First-principles data

Formula & Case & Theory & Remark & Result \\
\hline
amorphous SiO2 surface bearing 4.1 OH groups per nm² & tricarbonyl(2,3-dimethylbutadiene)ruthenium adsorbed on a full inhibitor layer of butylphosphonic acid (bound by BuPO3H2 + OH* → PC4H10O3* + H2O; 3.4 per nm²), 1.45 nm² cell & transition-state theory on HSE06-D3(BJ)//r2SCAN+rVV10 & not checked against measurements; one patch of a glass that a learned potential made; the slab has a lower form; with estimated vibrations & log10 k_des (k_des in s⁻¹) for desorption of the intact molecule at 150 °C 12.0 \\
a-HfO2 (6.7 OH/nm²) after dissociative adsorption of MoCl5 into MoCl4* and Cl* & H2 adsorbed, 1.19 nm² cell & transition-state theory on HSE06-D3(BJ)//r2SCAN+rVV10 & not checked against measurements; one patch of a glass that a learned potential made & log10 k_des (k_des in s⁻¹) for desorption of the intact molecule at 450 °C 13.2 \\
amorphous Si3N4 with surface densities of 4.3 NH2 and 4.3 NH per nm² & bis(2,4-dimethylpentadienyl)ruthenium adsorbed on a full inhibitor layer of acetic acid (bound by AcOH + NH2* → C2H3O2* + NH3; 4.3 per nm²), 1.16 nm² cell & transition-state theory on rev-vdW-DF2//r2SCAN+rVV10 & not checked against measurements; one patch of a glass that a learned potential made; the slab has a lower form; with estimated vibrations & log10 k_des (k_des in s⁻¹) for desorption of the intact molecule at 150 °C 12.3 \\
pristine TiN(100) & bis(ethylcyclopentadienyl)ruthenium adsorbed on a full inhibitor layer of pyridine (bound by pyridine → C5H4N* + ½ H2; 4.5 per nm²), 1.78 nm² cell & transition-state theory on rev-vdW-DF2//r2SCAN+rVV10 & not checked against measurements; with estimated vibrations & log10 k_des (k_des in s⁻¹) for desorption of the intact molecule at 150 °C 12.4 \\
bare ruthenium(0001) & bis(ethylcyclopentadienyl)ruthenium adsorbed on a full inhibitor layer of (dimethylamino)trimethylsilane (bound by SiMe3(NMe2) → SiC5H14N* + ½ H2; 1.9 per nm²), 1.57 nm² cell & transition-state theory on rev-vdW-DF2//r2SCAN+rVV10 & not checked against measurements; with estimated vibrations & log10 k_des (k_des in s⁻¹) for desorption of the intact molecule at 150 °C 12.8 \\
amorphous Al2O3 surface bearing 7.2 OH groups per nm² & full inhibitor layer of trimethylamine (bound by NMe3 → NMe3*), 1.11 nm² cell, 0.9 molecules per nm² & transition-state theory on HSE06-D3(BJ)//r2SCAN+rVV10 & r2SCAN+rVV10 missed its lab check on layers' densities and losses; another form might fill its gaps; one patch of a glass that a learned potential made; the slab has a lower form; this layer may not form & log10 k_des (k_des in s⁻¹) for desorption of the intact molecule at 150 °C 3.2; log10 k_des (k_des in s⁻¹) for desorption of the intact molecule at 250 °C 5.9; log10 k_des (k_des in s⁻¹) for desorption of the intact molecule at 350 °C 7.8; log10 k_des (k_des in s⁻¹) for desorption of the intact molecule at 450 °C 9.1 \\
bare tungsten(110) & methoxo(methyl)bis(methylcyclopentadienyl)hafnium adsorbed on a full inhibitor layer of butylphosphonic acid (bound by BuPO3H2 → PC4H10O3* + ½ H2; 5.4 per nm²), 1.48 nm² cell & transition-state theory on optB88-vdW//r2SCAN+rVV10 & not checked against measurements; with estimated vibrations & log10 k_des (k_des in s⁻¹) for desorption of the intact molecule at 150 °C 10.4; log10 k_des (k_des in s⁻¹) for desorption of the intact molecule at 250 °C 12.0; log10 k_des (k_des in s⁻¹) for desorption of the intact molecule at 350 °C 13.1 \\
bare Mo(110) & bis(acetylacetonato)dioxomolybdenum adsorbed on a full inhibitor layer of butanethiol (bound by BuSH → C4H9S* + ½ H2; 5.9 per nm²), 1.54 nm² cell & transition-state theory on rev-vdW-DF2//r2SCAN+rVV10 & not checked against measurements; with estimated vibrations & log10 k_des (k_des in s⁻¹) for desorption of the intact molecule at 150 °C 11.7 \\